{"formula": "orthorhombic LiAg3Pd2H4", "sg": "Amm2, no. 38", "xc": "PBEsol", "remark": "doubtful: it includes the strain energy of another functional's geometry", "mixing energy relative to Li2PdH2 and Ag2PdH2 in the I4/mmm structure [meV/atom]": -11.50}
{"formula": "orthorhombic Li3AgPd2H4", "sg": "Amm2, no. 38", "xc": "PBEsol", "remark": "doubtful: it includes the strain energy of another functional's geometry", "mixing energy relative to Li2PdH2 and Ag2PdH2 in the I4/mmm structure [meV/atom]": -14.22}